DFT results

Task: estimate the rev-vdW-DF2 result for Nb substituting for Mo in H2MoO3Cl2 [Pmn21] (1 in 4).
Answer: substitution energy -0.2 eV

Q: What does r²SCAN+D3(BJ)-ATM+SOC give for Tl substituting for Hg (site 2 of 2) in Hg3ZnSe4 [I-42m] (1 in 12)?
A: The substitution energy is 0.5 eV.

Task: estimate the PBEsol result for vanadium replacing Ti in Zr2TiSi2 [No. 127] (sublattice concentration 1/6).
Answer: substitution energy 0.5 eV

Q: What does r²SCAN give for Y substituting for Ca in CaAgGe2 [Pnma] (1 in 8)?
A: The substitution energy is -0.4 eV.

Q: What does PBEsol give for Mo replacing Bi in kusachiite (Bi2CuO4) (sublattice concentration 1/8) (remark: not the ground state)?
A: The substitution energy is -0.8 eV.

Q: What does rVV10 give for S replacing Se (site 3 of 4) in SiSe2 [No. 14] (sublattice concentration 1/32)?
A: The substitution energy is -0.5 eV.

Q: What does r²SCAN give for Ta substituting for Zr (8-fold site) in Zr5Pb3Te [P63/mcm] (1 in 20)?
A: The substitution energy is 1.6 eV.

Q: What does PBEsol give for Hf replacing Zr (next to 3 N) in Zr3CN [No. 160] (sublattice concentration 1/21)?
A: The substitution energy is 0.0 eV.

Q: What does LDA give for S replacing O (site 6 of 8) in triclinic BiNbO4 (sublattice concentration 1/16) (remark: doubtful: it includes the strain energy of another functional's geometry)?
A: The substitution energy is 3.8 eV.

Q: What does HSE06 give for substitutional Sb in alpha-Bi (sublattice concentration 1/32)?
A: The substitution energy is 0.0 eV.

Q: What does PET-OMat-S (machine-learned potential) give for Pb replacing In (site 4 of 6) in In6PAs4Sb [No. 156] (sublattice concentration 1/18)?
A: The substitution energy is 0.9 eV.

Q: What does HSE06 give for La replacing Ca in CaIn2Ge2 [No. 164] (sublattice concentration 1/6)?
A: The substitution energy is -0.6 eV.

Q: What does PET-OMat-S (machine-learned potential) give for Ta replacing Se in AgAlSe2O8 [No. 12] (sublattice concentration 1/8)?
A: The substitution energy is -6.4 eV.

Task: estimate the r²SCAN result for Ni substituting for Pt (site 1 of 4) in Pt7In3 [P-1] (1 in 21).
Answer: substitution energy 0.5 eV

Task: estimate the HSE06 result for Se replacing As (site 1 of 2) in Ga4PAs2Sb [No. 6] (sublattice concentration 1/8) (remark: doubtful).
Answer: substitution energy 0.6 eV

Task: estimate the SevenNet-0 (machine-learned potential) result for Mo replacing Ta (site 1 of 3) in a sheet of Ta5S8 (sublattice concentration 1/10).
Answer: substitution energy 0.4 eV